DFT results

CoCp(CO)2 adsorbed on Si-terminated CoSi2(111) precovered with 6.1 Co per nm², simulation cell of 1.49 nm² in the surface plane by rev-vdW-DF2 (remark: an adsorbed state may be short-lived; it may split as it lands) → shortest Co_ads–Co_surf distance 2.46 Å, shortest adsorbate-to-substrate C–Co bond distance 1.83 Å, length of the longest Co-C bond within the adsorbed species 2.17 Å, r_max(C–C), adsorbate-internal bonds 1.47 Å, r(C–O) within the adsorbate 1.18 Å